Computed values

RhIrBaSi2 (space group I-4m2), neutral V_Rh, 25-site supercell | vdW-DF-cx | density of states within about 0.4 eV of the Fermi level: 0.316 states/eV per atom
Pt12Cr3Mn (space group Im-3m) | DFT (LDA) | net moment: 0.74 μB/atom
RaMn2O3 (space group C2/m), neutral F interstitial, 36-atom cell, from the pure elements | hybrid DFT (HSE06) | defect formation energy: -2.45 eV
IrSr2N2 (space group I4/mmm), neutral V_Sr, vs. pure elements, 25 atoms/cell | DFT (r2SCAN) | defect formation energy: 3.05 eV
HfIn2Cl2Br4 (space group C2/m) | DFT (LDA) | calculated band gap: 2.69 eV
Ca2SnO4 (space group Pbam), Hf substituting for Sn, 1 in 4 | hybrid DFT (HSE06) | calculated widest gap near the Fermi level: 4.586 eV | calculated gap between filled and empty levels: 4.586 eV; vs measured: undoped Ca2SnO4 (Pbam): band gap 5.05 eV
SnIn2Te (space group I-42d), neutral Sn_Te, vs. pure elements, 32 atoms/cell | SCAN+rVV10 (remark: doubtful: it includes the strain energy of another functional's geometry) | defect formation energy: 1.04 eV
Ni2Mn (space group I41/amd), (0 0 1) facet, slab thickness = 21.5 Å | MACE-MPA-0 (machine-learned potential) | surface energy: 2.01 J/m2
Sc2IrO6 (space group P42/mnm), (001) surface, 18.7 Å film | HSEsol+SOC | density of states within about 0.2 eV of the Fermi level: 0.354 states/eV per atom
AgRh2Ba4 (space group I-42d), In_Ag, 1/4 substitution | AM05 | density of states within about 0.4 eV of the Fermi level: 0.513 states/eV per atom
NiMg7O8 (space group P4/mmm), neutral V_O (site 3 of 4), vs. pure elements, 32 atoms/cell | DFT (r2SCAN) | defect formation energy: 7.41 eV
CuAg7 (space group Cmmm), neutral V_Cu, 32-site supercell | DFT-PBEsol | density of states within about 0.4 eV of the Fermi level: 0.254 states/eV per atom
Cd2Hg3Zn2Te7 (space group Cm), neutral Te vacancy (site 3 of 7), 42-atom cell, from the pure elements | AM05 (remark: doubtful: it includes the strain energy of another functional's geometry) | defect formation energy: 2.50 eV
Bi2AgSe3Cl (space group P21/m), (0 1 0) facet, slab thickness = 4.1 Å | hybrid DFT (HSE06) | calculated band gap: 2.16 eV
Ta3HfC2As2 (space group P3m1) | DFT-PBEsol | density of states within about 0.4 eV of the Fermi level: 0.264 states/eV per atom
Pt9TaHf2 (space group P4/mmm), Ti_Hf, 1/4 substitution | DFT (r2SCAN) | substitution energy: 0.71 eV
Ti4N (space group Cmmm), neutral V_Ti (14-fold site), Ti-rich environment, 30 atoms per supercell | TM (remark: doubtful: it includes the strain energy of another functional's geometry) | defect formation energy: 3.55 eV
Sc3SiC (space group Pm-3m) | hybrid DFT (HSE06) | energy of formation: -0.80 eV/atom
CrCoAl5 (space group P4/mmm), neutral Co vacancy, 28-atom cell | PBEsol+DMFT | largest lasting moment of a d shell in the paramagnet: 2.677 μB | largest instantaneous moment of a d shell: 3.133 μB
ordered Cs0.5Li0.5Cl (space group P4/nmm) | MS2 | calculated band gap: 5.81 eV
RhMg4Ca (space group Pmma), neutral Mg_Rh, 24-site supercell | OFR2 | density of states within about 0.4 eV of the Fermi level: 0.552 states/eV per atom
Zr2MnIn2S6 (space group C2/m), (0 1 0) facet, slab thickness = 5.4 Å | DFT-PBEsol (remark: not the ground state) | net moment: 0.26 μB/atom
CoTiAs (space group Pnma), (0 1 0) facet, slab thickness = 7.3 Å | r2SCAN+rVV10 | work function: 4.42 eV
TaMo2TiSi4 (space group Pmm2), neutral V_Si (next to 2 Mo, 6 Si, 2 Ta and 2 Ti), 32-site supercell | hybrid DFT (HSE06) | density of states within about 0.4 eV of the Fermi level: 0.387 states/eV per atom